First-principles data

ordered PtSe0.25S0.75 in #121 by r²SCAN → ρ_calc 10.23 g/cm³, formation energy ΔEcp relative to the most competing phases 21 meV atom⁻¹, E_coh per atom 4.75 eV atom⁻¹
Al3CuSb2Te2 in #26 by r²SCAN → modulus of rigidity 29 GPa, E-modulus 74 GPa
GeMoTc6 in #123 by r²SCAN → ΔEf 0.04 eV atom⁻¹
Si4TaW(110) slab in #123 by r2SCAN+rVV10 → E_vac − EF 4.24 eV
As8Se3Si6 in #156 by r2SCAN+D4 → compression modulus 31 GPa
BSiTa in #63 by a learned potential, on a structure that the potential relaxed and DFT didn't → volume of the MLFF-optimized structure without DFT optimization 11.58 Å3/atom, formation energy from a machine-learning potential on its own relaxed structure without DFT relaxation -0.522 eV atom⁻¹, machine-learned force field energy above the hull of competing phases (MLFF-optimised geometry, not optimised by DFT) 77 meV atom⁻¹
ordered Cs0.5K0.5ZnAs(0001) slab in #164 by r2SCAN+rVV10 (remark: may be polar) → γ_surf 0.90 J m⁻²
GaRhV6 in #200, spin-orbit: if heavy by anisotropic Eliashberg theory in r2SCAN → anisotropic Eliashberg Tc with the r2SCAN functional (incl. SOC correction, if any) 8.1 K